DFT results

low-density a-InGaZnO4 model with ρ = 5.24 g·cm⁻³, O atom (bonded to 2 In and 2 Zn; 2.81 Å from the defect) at an O vacancy (charge +2; the missing O was bonded to 1 In, 1 Ga and 1 Zn; nearest metals Ga at 2.1 Å, In at 2.4 Å, Zn at 2.4 Å, Zn at 2.8 Å and In at 3.2 Å)
functional: HSE06 on r2SCAN geometries
remark: such values missed their lab check; a learned potential made the glass
quadrupole coupling C_Q of ¹⁷O: 3.22 MHz

amorphous In-Ga-Zn oxide (In:Ga:Zn = 4:2:3), O atom (bonded to 2 In, 1 Ga and 1 Zn at 1.86 to 2.33 Å), defect-free, quenched sample 3
functional: LAK on r2SCAN geometries
remark: such values missed their lab check; a learned potential made the glass
quadrupole coupling C_Q of ¹⁷O: -2.43 MHz

indium zinc oxide (amorphous, 1 In per 5 Zn), O atom (bonded to 1 In and 3 Zn; 3.46 Å from the defect) at interstitial H (charge +1; as a hydroxyl; nearest metals Zn at 2.5 Å, Zn at 2.5 Å, Zn at 2.6 Å, Zn at 2.7 Å and Zn at 2.8 Å)
functional: HSE06 on r2SCAN geometries
remark: such values missed their lab check; a learned potential made the glass; includes a lasting rearrangement of the glass
quadrupole coupling C_Q of ¹⁷O: 4.34 MHz

amorphous indium gallium zinc oxide with an atomic ratio of In:Ga:Zn = 5:1:6, O atom (bonded to 2 In and 2 Zn at 2.10 to 2.24 Å), sample 2, generated by quenching, no defect introduced
functional: r2SCAN with semicore states
remark: such values missed their lab check; a learned potential made the glass
quadrupole coupling C_Q of ¹⁷O: 2.03 MHz

amorphous indium gallium zinc oxide with an atomic ratio of In:Ga:Zn = 2:2:1, O atom (bonded to 2 In and 1 Ga at 1.90 to 2.15 Å), sample 2, generated by quenching, no defect introduced
functional: r2SCAN with semicore states
remark: such values missed their lab check; a learned potential made the glass
quadrupole coupling C_Q of ¹⁷O: 4.70 MHz

amorphous indium gallium zinc oxide with an atomic ratio of In:Ga:Zn = 1:1:2, O atom (bonded to 2 In and 2 Zn at 1.88 to 2.41 Å), sample 5, generated by quenching, no defect introduced
functional: LAK on r2SCAN geometries
remark: such values missed their lab check; a learned potential made the glass
quadrupole coupling C_Q of ¹⁷O: -2.21 MHz

amorphous In-Ga oxide (In:Ga = 3:1), O atom (bonded to 1 In and 2 Ga; 2.74 Å from the defect) at an O vacancy holding one H (charge -1; as H on metal; the missing O was bonded to 1 In and 2 Ga; nearest metals Ga at 1.8 Å, In at 2.0 Å, Ga at 2.7 Å, Ga at 3.0 Å and Ga at 3.5 Å)
functional: LAK on r2SCAN geometries
remark: such values missed their lab check; a learned potential made the glass; it may ionize in a larger cell; metals trap two of the electrons, and in HSE06 such forms are almost never as stable as charge +1
quadrupole coupling C_Q of ¹⁷O: 5.51 MHz

amorphous In-Ga-Zn oxide (In:Ga:Zn = 1:3:2), O atom (bonded to 1 In, 1 Ga and 1 Zn; 3.69 Å from the defect) at an O vacancy (charge +2; the missing O was bonded to 1 In, 1 Ga and 1 Zn; nearest metals In at 2.4 Å, Zn at 2.4 Å, Ga at 3.2 Å, Ga at 3.3 Å and In at 3.4 Å)
functional: HSE06 on r2SCAN geometries
remark: such values missed their lab check; a learned potential made the glass; includes a lasting rearrangement of the glass
quadrupole coupling C_Q of ¹⁷O: 5.71 MHz